Within PBEsol ΔSCF on r2SCAN+rVV10 geometries, a surface Al atom (bonded to 6 Ru and 4 Al, and to Br of the adsorbate; 0.1 Å below the adsorbate-free surface's top heavy atom) beside reacted HBr (split into Br (on Al and Ru) and H (on Ru)) on clean RuAl(110) (1.00 nm⁻² coverage) (remark: its lab check passed, but had no case like this; its calibration, in a metal, may not carry over; other products may be lower) is found to have an Al 2p3/2 core-level binding energy relative to E_F (calibrated against one experimental peak) of 72.50 eV.
Within HSE06 ΔSCF on r2SCAN+rVV10 geometries, a surface Al atom (bonded to 3 O, and to S of the adsorbate; 1.7 Å below the adsorbate-free surface's top heavy atom) beside reacted atomic S (turned into HOS (with OH from the slab, on Al)) on amorphous Al2O3 surface with OH at an areal density of 7.2 nm⁻² (0.90 nm⁻² coverage) (remark: its lab check passed, but had no case like this; one small patch, and a learned potential made the glass; the surface is metastable, as it has a lower form; its calibration, in a metal, may not carry over; other products may be lower) is found to have a BE(Al 2p3/2) relative to E_vac of the surface prior to adsorption (single-line experimental calibration) of 79.64 eV.